Calculated properties

| compound | space group | functional | bulk modulus [GPa] |
|---|---|---|---|
| Ag4Ga | #87 | r²SCAN+rVV10 | 108 |
| NaRe2O6 | #225 | PBEsol | 246 |
| ScSi | #62 | r²SCAN | 107 |
| Ti5Bi | #11 | r²SCAN+rVV10 | 107 |